| formula | symmetry | system | functional | ¹⁷O quadrupole coupling constant [MHz] | Voronoi atomic spin population ρ [electrons] |
|---|---|---|---|---|---|
| quartz (SiO2) | P3221, No. 154 | P substitutional on O, charge 0, spin 1/2, about C1 symmetry, nucleus: O with 2 Si at 1.62 Å, 2.99 Å from the atom with the most spin | r²SCAN on HSE06 geometries | -4.87 | 0.023 |